| compound | space group | functional | result |
|---|---|---|---|
| AgMgF₄ | P2₁/c | r²SCAN | ⟨μ_spin(Ag)⟩ including induced moments 1 μ_B |
| La₂MnSnO₆ | R3̄ | r2SCAN+U | ⟨μ_spin(Mn)⟩ including induced moments 5 μ_B |
| Ba₂MnTe₃ | Pnma | r²SCAN | ⟨μ_spin(Mn)⟩ including induced moments 4.93 μ_B |
| Bi₄FeS₇ | C2/m | r²SCAN | ⟨μ_spin(Fe)⟩ including induced moments 4 μ_B |